Simulation summary

ordered InSb0.5P0.5 (I-42d) was studied in HSE06 hybrid DFT, where its complexity factor of the electrons in HSE06 equals 0.9, its electron mass in HSE06, in the lightest direction equals 0.05 mₑ, its electron mass in HSE06, in the heaviest direction equals 0.05 mₑ, its least vertical distance from the electrons' band to the next, near its edge, in HSE06 equals 1.06 eV, its assured complexity factor of the electrons in HSE06 equals 0.9 and its assured density-of-states mass of the electrons in HSE06 equals 0.05 mₑ. the Fm-3m Pb(100)/P4/nmm AgLaOS(001) interface was studied in r2SCAN+rVV10 with HSE06 band edges (remark: this method failed a lab check: a barrier's change between two metals on one substrate), where its electron barrier equals 1.44 eV and its hole barrier equals 0.954 eV. In(101) on HfSiO4(101) (zircon structure) was studied in r2SCAN+rVV10 (remark: this method failed a lab check: a work of adhesion's change between two substrates), where its work of separation equals 0.910 J/m² and its work of adhesion (at most twice the metal's surface energy) equals 0.907 J/m². Within r2SCAN+rVV10, Pm-3m CoAl(110) on P-6m2 WC(10-10) is found to have a work of separation of 4.57 J/m², a shortest distance across of 1.89 Å and a contact potential of -0.462 eV. Within r2SCAN+rVV10 with HSE06 band edges, P21/c Ba3As14(001) on R-3m SrNiF6(10-10) is found to have a valence offset (film less substrate) of 3.03 eV and a conduction offset (film less substrate) of 0.950 eV. Within r2SCAN meta-GGA, Sc3GaN (Pm-3m) is found to have a volume of 16.7 Å³ per atom. Within r2SCAN+rVV10 with HSE06 band edges, a WSi2N4/PbBi2Te4 van der Waals heterostructure is found to have an electron barrier from the lower sheet into the upper of 1.98 eV. Mg1 Ni9 Ta2 (P4/mmm) was studied in r2SCAN meta-GGA, where its work of adhesion to MgO(001) by r2SCAN equals 0.56 J/m². Within r2SCAN+rVV10, Fm-3m Co2MnAl(100) on Pm-3m KZnF3(100) (remark: this method failed a lab check: work of separation) is found to have a work of separation of 1.78 J/m². Within r2SCAN meta-GGA, the TiAl/ZnSe(001) contact is found to have an interface energy of 0.308 J/m². Within HSE06 with spin–orbit coupling, a ZnCdSe (18.75% Zn)/Cd0.5625Mg0.4375S0.5625Se0.4375 heterostructure, (001) orientation, at the in-plane lattice constant of InP is found to have an electron barrier from the first layer into the second of 0.457 eV, a hole barrier from the first layer into the second of 0.638 eV, a computed first layer's gap of 1.46 eV and a computed second layer's gap of 2.55 eV. Within r2SCAN+rVV10, P63/mmc La(0001) on P-3m1 BaMg2As2(0001), fit 2 is found to have a shortest distance across of 3.13 Å and an interface dipole of 0.485 eV. the 1T-TaS2/BiOCl monolayer contact was studied in r2SCAN+rVV10 with HSE06 band edges (remark: this method failed a lab check: a barrier's change between two contacts, against spectra), where its hole barrier equals 2.89 eV. Within r2SCAN+rVV10, a C2/m Nb2Se(100)/Pm-3m NbIr3(110) junction is found to have a work of separation of 3.44 J/m², a shortest distance across of 2.53 Å and a contact potential of -0.592 eV. a F-43m ZnS(100)/I-42m Cu2ZnGeS4(001) junction was studied in r2SCAN+rVV10, where its work of separation equals 1.45 J/m², its shortest distance across equals 2.25 Å and its interface dipole equals 0.736 eV. Fm-3m ScSe(100) on Pnma IrGe(001) was studied in r2SCAN+rVV10, where its work of separation equals 2.02 J/m², its shortest distance across equals 2.74 Å and its contact potential equals -1.73 eV. a P6_3/mmc BaNiO3(10-10)/P3_221 SiO2(10-10) junction was studied in r2SCAN+rVV10, where its shortest distance across equals 1.69 Å. The (211) surface of L21 Fe2VSi was studied in r2SCAN meta-GGA, where its surface energy equals 2.72 J/m². P4/mmm FePt(001) on F-43m BeTe(110) was studied in r2SCAN+rVV10 (remark: this method failed a lab check: work of separation), where its work of separation equals 1.83 J/m². a Fm-3m Ca(100)/P-43m Cu3VSe4(100) junction was studied in r2SCAN+rVV10, where its shortest distance across equals 2.66 Å. Within r2SCAN+rVV10, a P6_3/mmc MoS2(0001)/Pmn2_1 Cu2MgSiSe4(010) junction is found to have a work of separation of 0.258 J/m², a shortest distance across of 3.26 Å and an interface dipole of 0.114 eV. Within r2SCAN+rVV10 with HSE06 band edges, monolayer SnS on Ta(111) (remark: the sheet didn't stay whole; this method failed a lab check: a barrier's change between two contacts, against spectra) is found to have an electron barrier of 0.976 eV and a hole barrier of 1.16 eV. β-In0.5Ga1.5O3/β-Al0.5In0.5GaO3 on β-In0.5Ga1.5O3(001) was studied in a dielectric-dependent hybrid with spin–orbit coupling, where its electron barrier from the first layer into the second equals 0.273 eV, its computed first layer's gap equals 4.40 eV and its computed second layer's gap equals 4.55 eV. a P4mm BaTiO3(100)/Pa-3 RuTe2(100) junction was studied in r2SCAN+rVV10, where its work of separation equals 0.486 J/m², its shortest distance across equals 2.90 Å and its interface dipole equals 0.252 eV. Within r2SCAN+rVV10 with HSE06 band edges, the Cmcm TiSi2(021)/Ia-3 Dy2O3(110) interface (remark: this method failed a lab check: a barrier's change between two metals on one substrate; 4f levels left out) is found to have an electron barrier of 1.39 eV and a hole barrier of 4.10 eV. Fm-3m K2Se(110) on P-421m BaTe3(001), fit 2 was studied in r2SCAN+rVV10, where its work of separation equals 0.408 J/m², its shortest distance across equals 2.62 Å and its interface dipole equals -1.97 eV. the I4_1/amd Sn(101)/Fm-3m Na2Te(111) interface was studied in r2SCAN+rVV10 with HSE06 band edges (remark: this method failed a lab check: a barrier's change between two metals on one substrate), where its electron barrier equals 1.17 eV and its hole barrier equals 1.55 eV. Within r2SCAN+rVV10, Im-3m Na(110) on C2/c Nb2O5(111) is found to have a shortest distance across of 2.22 Å and an interface dipole of -1.57 eV. a P6_3mc AlN(10-10)/Imm2 SrSi6N8(100) junction was studied in r2SCAN+rVV10, where its work of separation equals 3.37 J/m², its shortest distance across equals 1.77 Å and its interface dipole equals -1.89 eV. Within r2SCAN meta-GGA, N1 Pb1 Sc3 (Pm-3m) is found to have a density of 6.61 g/cm³, an energy above competing phases of 10 meV/atom, a cohesive energy of 5.13 eV/atom and a states at Fermi level of 0.62 per eV per atom. Within r2SCAN+rVV10, a Pnma Pt2Ge3(100)/Fm-3m YH2(110) junction is found to have a work of separation of 2.35 J/m², a shortest distance across of 1.72 Å and a contact potential of 2.85 eV. R-3m KNdTe2(0001) on Fd-3m Si(100), fit 3 was studied in r2SCAN+rVV10, where its work of separation equals 0.444 J/m², its shortest distance across equals 2.79 Å and its interface dipole equals -3.52 eV.